Computed values

Formula & System & Functional & Remark & Ground-state q$_{Bader}$(Hf) [e] & Bader charge of Hf with the core hole (hole charge included) [e] & max–min spread in initial-state Hf 4f7/2 chemical shifts among like atoms [eV] \\
\hline
hydroxylated monoclinic HfO2(-111), with 2.3 terminal OH and 2.3 bridging OH per nm² & surface Hf atom (bonded to 6 O, and to O of the adsorbate; 1.9 Å below the adsorbate-free surface's top heavy atom; one of 2 alike) beside intact adsorbed 2,2,6,6-tetramethyl-3,5-heptanedione (enol), coverage 0.57 per nm² & r2SCAN on r2SCAN+rVV10 geometries & at best metastable, as a reacted form is lower & 2.64 & 2.78 & 0.11 \\